Computed values

HSE06 predicts that the Zn_{In}–H_{i} complex in cubic In2O3 (charge +1, spin 1/2, on the In site with 6 O at a mean 2.19 Å, about C1 symmetry, nucleus: In with 6 O at 2.15 to 2.26 Å, 2.26 Å from the atom with the most spin) has a quadrupolar coupling constant CQ of ¹¹⁵In of 171 MHz, a η of 0.30, a Voronoi spin population of the atom of -0.005 electrons, a s contribution to the site's PAW-sphere spin magnetisation of -0.003 electrons, a local p-channel spin population (PAW-sphere projection) of -0.004 electrons and a d contribution to the site's PAW-sphere spin magnetisation of -0.001 electrons. DD-PBE0 on HSE06 geometries gives Al on Zn's site next to a vacancy of Zn in InGaZnO4 [P2/m] (Ga and Zn ordered in rows, charge 0, spin 1/2, about C1 symmetry, nucleus: In with 6 O at 2.10 to 2.28 Å, 4.62 Å from the atom with the most spin) (remark: this charge is never the stable one) a quadrupolar coupling constant CQ of ¹¹⁵In of 221 MHz and a Voronoi spin population of the atom of 0.000 electrons.